| Compound | Space group | Case | Method | Remark | Result |
|---|---|---|---|---|---|
| InGaTe₂ | - | sheet | LDA | doubtful | ionization potential (IP) 5.45 eV |
| rock-salt TaC | Fm-3m | (110) surface, 7.9 Å film | PBEsol | - | computed band gap Eg 0.00 eV |
| In₃PAs₂(010) surface | Imm2 | 12.8 Å film | PBEsol | - | ionization potential (IP) 4.93 eV |
| Al3GaO6 | Cm | neutral O vacancy (site 6 of 6), 30-atom cell, from the pure elements | PBE+D3(BJ) | doubtful: it includes the strain energy of another functional's geometry | defect formation enthalpy ΔHf 6.59 eV |